First-principles data

- Al6Cu5Ir (Pmmm, no. 47), iron dopant on a copper site (FeCu) (next to 8 Al, 5 Cu and 1 Ir), 1/10 substitution: DFT-PBEsol DOS near EF (about ±0.4 eV) 0.298 states/eV per atom, spin polarisation in the vicinity of the Fermi level -3.30 %, net spin magnetization integrated over the cell 0.304 μ_B, maximum local spin moment 0.299 μ_B
- BCNb2Sc2 (Cm, no. 8), sulfur dopant on a carbon site (SC) (next to 4 Nb and 2 Sc), 1/4 substitution: DFT-PBE DOS near EF (about ±0.4 eV) 0.598 states/eV per atom
- LaCu2Ge2 (I4/mmm), Al substituting for Ge, 25% Al: RPBE DOS near EF (about ±0.4 eV) 0.363 states/eV per atom
- Pt3S2Se6Sn (P3m1, no. 156), antimony dopant on a selenium site (SbSe) (site 6 of 6), 1/24 substitution: DFT (LDA) DOS near EF (about ±0.4 eV) 0.198 states/eV per atom
- C2SiTa (P63mc, no. 186), indium dopant on a silicon site (InSi), 1/8 substitution: DFT-PBEsol DOS near EF (about ±0.4 eV) 0.317 states/eV per atom
- ZrNi2 (Fd-3m): DFT-PBEsol DOS near EF (about ±0.4 eV) 1.012 states/eV per atom
- AuPd (R-3m, no. 166), neutral oxygen in an interstitial position (O_i), biaxially strained by +0.8% in the (0001) plane ({111} in cubic notation), cell of 32 atoms: DFT-PBEsol DOS near EF (about ±0.4 eV) 0.636 states/eV per atom
- B1 CdSe: PBEsol+D3 (remark: doubtful) DOS near EF (about ±0.4 eV) 0.183 states/eV per atom
- Ga2Nb3 (P4/mbm, no. 127), neutral niobium vacancy (VNb) (4-fold site), simulation box of 30 atoms: DFT (LDA) DOS near EF (about ±0.4 eV) 0.536 states/eV per atom
- CoCu3 (Pm-3m, no. 221): RPBE (remark: doubtful) DOS near EF (about ±0.4 eV) 1.028 states/eV per atom, spin polarisation in the vicinity of the Fermi level -69.91 %
- BaSrZrRuO6 (F-43m): DFT-PBE DOS near EF (about ±0.4 eV) 0.284 states/eV per atom, spin polarisation in the vicinity of the Fermi level -61.98 %, maximum local spin moment 1.368 μ_B
- C2HfTa (R-3m, no. 166), chlorine dopant on a carbon site (ClC), 1/14 substitution: DFT-PBEsol DOS near EF (about ±0.4 eV) 0.254 states/eV per atom
- RuNi2Si3 (P-4m2): WC DOS near EF (about ±0.4 eV) 0.614 states/eV per atom
- N3Nb2V (P-62m, no. 189): SCAN DOS near EF (about ±0.4 eV) 0.132 states/eV per atom
- Al5Mo (P6322, no. 182): WC DOS near EF (about ±0.4 eV) 0.202 states/eV per atom
- CaScPt4 (F-43m), neutral Sc-on-Pt antisite, 24-atom cell: DFT-PBEsol DOS near EF (about ±0.4 eV) 0.617 states/eV per atom
- Cu3Au-type Ni3Pt: DFT (r2SCAN) DOS near EF (about ±0.4 eV) 1.147 states/eV per atom, spin polarisation in the vicinity of the Fermi level -73.11 %, maximum local spin moment 0.943 μ_B
- Si7C3 (Cm), neutral C vacancy (site 3 of 3), 30-atom cell: DFT-PBE DOS near EF (about ±0.4 eV) 0.196 states/eV per atom
- CGeSi2 (P3m1, no. 156), neutral lithium in an interstitial position (Li_i), simulation box of 32 atoms: DFT-PBE DOS near EF (about ±0.4 eV) 0.200 states/eV per atom
- CCa2P2Sc2 (P-6m2, no. 187), germanium dopant on a phosphorus site (GeP), dopant: Ge, 12.5%: DFT (LDA) DOS near EF (about ±0.4 eV) 0.372 states/eV per atom
- β-NTa2: DFT (r2SCAN) DOS near EF (about ±0.4 eV) 0.340 states/eV per atom, G_VRH 158.2 GPa, isotropic Young's modulus in the Voigt–Reuss–Hill (VRH) scheme 403.9 GPa, C11 502.0 GPa, C12 185.9 GPa, C13 209.4 GPa; vs lab value: NTa2 (P63/mmc): Young's modulus = 400 GPa (film, vacuum annealed at 600 C, on sapphire, nanoindentation)
- ordered Sn1.5Si3.5C (Cm, no. 8): LAK DOS near EF (about ±0.4 eV) 0.214 states/eV per atom
- α-Ta, indium at a substitutional site (InTa), 1/32 substitution: DFT-PBE DOS near EF (about ±0.4 eV) 1.206 states/eV per atom
- NiSe5Ta2 (Cmcm, no. 63): vdW-DF DOS near EF (about ±0.4 eV) 0.253 states/eV per atom